DFT results

1. TaNb$_3$Pt (space group Cm, no. 8): optB88-vdW (remark: doubtful: it includes the strain energy of another functional's geometry) energy of mixing from Nb4Pt and Ta4Pt in the C2/m structure -4.958 meV/atom